Simulation summary

When an interstitial As atom (As_i) in diamond cubic elemental silicon (Fd-3m) (net spin 1 μB at charge 0 and 0 μB at charge -1) is calculated with HSE06 (remark: such energies were too low in their lab check), the vertical photoluminescence energy for electron capture at charge 0 is 0.23 eV, the vertical electron photoionization energy of the defect in charge state -1 is 0.49 eV, the vertical PL energy, valence band hole captured by the defect at q = -1 is 0.65 eV and the vertical excitation energy from the VBM to the defect level, initial charge state 0 is 0.91 eV.
We ran HSE06 on Rh at the Si position (Rh_Si) in 4H-carborundum (on the hexagonal site of Si, net spin 1 μB at charge 0 and 2 μB at charge -1) (remark: such energies were too low in their lab check) and found that its vertical photoluminescence energy for electron capture at charge 0 is 0.68 eV, its vertical electron photoionization energy of the defect in charge state -1 is 1.31 eV, its vertical PL energy, valence band hole captured by the defect at q = -1 is 1.83 eV and its vertical excitation energy from the VBM to the defect level, initial charge state 0 is 2.46 eV.